Simulation summary

| Crystal | Theory | Remark | Result |
|---|---|---|---|
| cubic HfN(100)/cubic BeTe(110) interface | r2SCAN+rVV10 | this method failed a lab check: work of separation | ideal work of separation 0.918 J/m2 |
| C2/c LaNbO4(22-1) on Fmmm Rb2P3(111) | r2SCAN+rVV10 with HSE06 band edges | - | valence band lineup (LaNbO$_4$ measured from Rb$_2$P$_3$) -3.70 eV; conduction band lineup (LaNbO$_4$ measured from Rb$_2$P$_3$) 0.200 eV |
| GaN–amorphous Ti$_x$Zr$_{1-x}$O$_2$ (x = 0.8) interface | DFT-r2SCAN | a learned potential made the glass | volumetric mass density of the gate dielectric 3.72 g/cc; electronic dielectric constant of the gate insulator 4.66 |
| orthorhombic Ca$_3$SiO(100) on cubic ZnSe(110) | r2SCAN+rVV10 with HSE06 band edges | - | valence band lineup (Ca$_3$SiO measured from ZnSe) 1.33 eV; conduction band lineup (Ca$_3$SiO measured from ZnSe) -0.455 eV |